formula  space group  method  result
rhombohedral ordered Na0.5Li0.5NiF3  No. 146  r²SCAN+U  electrons per atom (filled shells, Ni 3d) 8.1; band centre from the valence band top (filled shells, Ni 3d) -1.54 eV; electrons per atom (filled shells, F 2p) 5.8; band centre from the valence band top (filled shells, F 2p) -2.85 eV
monoclinic As4Ni4Ti2Zr  No. 6  r2SCAN meta-GGA  electrons per atom (filled shells, Zr 4d) 3.2; band centre from the Fermi level (filled shells, Zr 4d) -3.09 eV; electrons per atom (filled shells, Ti 3d) 3.0; band centre from the Fermi level (filled shells, Ti 3d) -2.36 eV; electrons per atom (filled shells, Ni 3d) 8.9; band centre from the Fermi level (filled shells, Ni 3d) -2.33 eV